First-principles data

the aqueous conversion of [Cu(C7H4O3)(H2O)4] (octahedral, doublet, ligand bound by 1 carboxyl O and 1 phenolic O) to [Cu(C7H4O3)(H2O)3] (square pyramidal, doublet, ligand bound by 1 carboxyl O and 1 phenolic O), balanced by liquid water; ligand, in any protonation state: salicylate by PBE0-D3(BJ)/SMD//B3LYP-D4 with no outer waters (remark: not checked against measurements) → ΔG° at 25 °C -7.8 kJ mol⁻¹
TiO2:Ge (rutile, 1 Ge_Ti in 8 f.u.), epitaxial (001) film, -2% misfit strain, C2/m phase, ideal rutile frame with a ≤ b by PBEsol on r²SCAN+rVV10 geometries (remark: not checked against measurements) → average BEC of Ti along a 6.32 e, average Born effective charge of Ti along the b axis 6.32 e, mean Born effective charge Z*cc of Ti 7.32 e, average BEC of Ge along a 4.91 e, average Born effective charge of Ge along the b axis 4.91 e, mean Born effective charge Z*cc of Ge 5.36 e
low-density amorphous InGaZnO4 (5.24 g/cm³), O atom (bonded to 2 In and 2 Zn; to 2 In and 1 Zn without the defect; 3.40 Å from the defect) at an O vacancy (charge +2; the missing O was bonded to 1 In, 1 Ga and 1 Zn; nearest metals Zn at 2.2 Å, Ga at 3.0 Å, Zn at 3.4 Å, In at 3.4 Å and Zn at 3.4 Å) by r²SCAN (remark: such values missed their lab check; a learned potential made the glass; the structure isn't a minimum in HSE06; includes a lasting rearrangement of the glass) → C_Q(¹⁷O) 2.98 MHz, asymmetry parameter η of the electric field gradient tensor 0.60
(101) surface of α-cristobalite SiO2 with 4.9 Q³ silanols/nm², band of the bend of OH bonded to Hf and Si (one mode per cell) at the reacting site after the step O-H* + Hf(NEtMe)4 → O-Hf(NEtMe)3* + HNEtMe, cell area 1.6 nm² by rev-vdW-DF2 (remark: not checked against measurements; the product may have lower forms) → IIR per cell (E ⊥ surface) 33 km/mol
gas-phase dissociative electron attachment e⁻ + SiH(OMe)2 → Si(OMe)2 + H⁻ by r²SCAN-D4//ωB97X-D3(BJ) (remark: not checked against measurements) → 0 K thermochemical threshold energy 1.24 eV
RhS(g) + e⁻ → Rh(g) + S⁻(g) by r²SCAN-D4//ωB97X-D3(BJ) (remark: not checked against measurements; a ground state's spin is unsure; an atom's spin-orbit lowering may be too small) → 0 K thermochemical threshold energy 1.68 eV
amorphous In-Ga-Zn-O (In:Ga:Zn = 5:1:6), O atom (neighbours Ga at 1.86 Å (which has 4 O), Zn at 1.99 Å (4 O), Zn at 1.99 Å (4 O), In at 2.24 Å (6 O)), defect-free, melt-quenched sample 3, broadened by 1 eV, energy scale aligned to the experimental peak of ZnO by r²SCAN with half a core hole (remark: such values missed their lab check; a learned potential made the glass) → E_onset (O K-edge, σ = 0.25 Mb) 532.06 eV, center of mass of the O K-edge XAS spectrum between 528 and 548 eV 539.10 eV, E_peak (O K-edge XAS, peak 1 of 4) 533.8 eV, hν at the 2nd of 4 O K-edge absorption maxima 537.4 eV, photon energy at the 3rd of 4 O K-edge absorption maxima 543.8 eV, energy of the 4th of 4 peaks in the oxygen K-edge X-ray absorption spectrum 547.3 eV
Ge, lattice vacancy, at the measured lattice, charge -1, spin 1/2, about Cs symmetry, nucleus: Ge with 3 Ge at 2.51 to 2.53 Å, 3.35 Å from the atom with the most spin by PBEsol on HSE06 geometries (remark: probably depends on the cell's size; sensitive to the k-mesh) → ∫(ρ↑ − ρ↓) dV over the atom's Voronoi cell 0.009 electrons
cubic In2O3, Ta substituting for In, In site with C2 symmetry, charge state +2, free-carrier scattering neglected by PBEsol (partly with r²SCAN force constants) + T-matrix and Boltzmann transport (remark: the same calculation in r2SCAN missed its lab check on dopants that give free carriers; the defect's scattering is probably a little low) → lattice contribution to the thermal conductivity at 300 K with 1 × 10¹⁷ defects per cm³ 12.8 W m⁻¹ K⁻¹, lattice thermal conductivity κL (300 K, 1e18 defects/cm³) 12.8 W m⁻¹ K⁻¹, κL at 300 K with 1 × 10¹⁹ defects/cm³ 12.6 W m⁻¹ K⁻¹, phononic thermal conductivity at 300 K with 1 × 10²⁰ defects per cubic centimeter 11.4 W m⁻¹ K⁻¹, phonon thermal conductivity at 300 K and a defect density of 1 × 10²¹ cm⁻³ 7.73 W m⁻¹ K⁻¹
an adatom of Cu on free-standing monolayer 2H-WS2 by r²SCAN+rVV10 → stable charge state at midgap Fermi level 1 e
bilayer-stepped 4H-SiC(000-1), otherwise H-saturated, reaction CH3* + H* → CH2* + H2(g) (elimination from an adsorbed fragment; the group's H leaves with the other site's H, and its C atom bonds to that site) at two neighbouring atoms of a step's edge (Si-CH3 and Si-H), 2.62 nm² surface cell by r²SCAN+rVV10 (remark: not checked against measurements) → ΔE_rxn (separated products) 2.76 eV, E_rxn, adsorbed final state, no desorption 2.71 eV, product desorption energy 0.05 eV
cyclo[CH(SiH2)CHCHCHCH](ad) → C5H5(ad) + SiH2(ad) step on the Si termination of C49-TiSi2(021) (unit cell with a < c < b) by harmonic transition-state theory on r²SCAN+rVV10//rev-vdW-DF2 (remark: the same calculation in rev-vdW-DF2 missed its lab check on barriers) → 200 °C forward rate constant, log10(k/s⁻¹) 6.0, 300 °C forward rate constant, log10(k/s⁻¹) 7.6, 400 °C forward rate constant, log10(k/s⁻¹) 8.8, log10 of the backward rate constant in site⁻¹ s⁻¹ at 300 °C and unit coverages 6.3